Computed values

| compound | space group | functional | result |
|---|---|---|---|
| chalcopyrite BeGeP2 | - | AFQMC on cohesion (against r2SCAN+rVV10) | AFQMC correction to E_coh -0.10 eV/atom |
| MAX-phase Ti2GaN | - | r²SCAN | mean linear thermal expansion coefficient at 300 K within the full quasi-harmonic approximation (r2SCAN) 8.3 ×10⁻⁶ K⁻¹; absolute ratio of negative- to positive-Grüneisen mode contributions to thermal expansion at 300 K, calculated with r²SCAN 0.00 %; lowest linear thermal expansion coefficient in any direction at 300 K (r2SCAN) 6.5 ×10⁻⁶ K⁻¹; maximum coefficient of linear thermal expansion in any direction at 300 K (r2SCAN) 8.7 ×10⁻⁶ K⁻¹ |
| ZrMnOs | Imma | r²SCAN | max. atomic moment 3.12 μB; saturation magnetization 0.00 T; magnitude of the spin polarization at the Fermi level 0.00 %; energy of the lowest non-ferromagnetic order relative to the ferromagnetic state -24 meV per magnetic atom |
| tetragonal Ga1 Ir1 Zr4 | I422 | r²SCAN | calculated density 8.65 g/cm^3; energy above the convex hull of competing phases 53 meV atom⁻¹; atomization energy per atom 6.05 eV/atom; D(E_F) 0.72 per eV per atom |